DFT results

| Formula | Symmetry | Theory | Result |
|---|---|---|---|
| ZnSc$_2$O$_4$ spinel | - | DFT-r2SCAN | lattice thermal conductivity along the a axis at 300 K from the Boltzmann transport equation with r2SCAN 15.26 W/(m K); BTE-calculated b-direction phonon thermal conductivity κ$_{ph}$ at 300 K in r2SCAN 15.26 W/(m K); lattice thermal conductivity along [001] at 300 K obtained by solving the BTE with r2SCAN force constants 15.26 W/(m K); MFP below which phonons contribute 50% of κ$_{lat}$ at 300 K (r²SCAN, BTE) 98.6 nm; isotope-pure κ$_{ph}$ at T = 300 K, averaged over directions (BTE, r2SCAN) 15.47 W/(m K); fractional four-phonon contribution to the inverse lifetime of heat-carrying phonons at 300 K from Boltzmann transport theory at the r2SCAN level 5.1 % |
| BaSrNiWO$_6$ | F-43m, No. 216 | r²SCAN+U | Debye average elastic wave velocity (v$_m$) 3.69 km/s; maximum speed of sound in any direction 6.06 km/s; minimum sound velocity over all directions 3.08 km/s; characteristic acoustic impedance of the polycrystalline material 43.4 MRayl; Cahill–Watson–Pohl κ$_L$,min at T = 300 K 1.10 W/(m K) |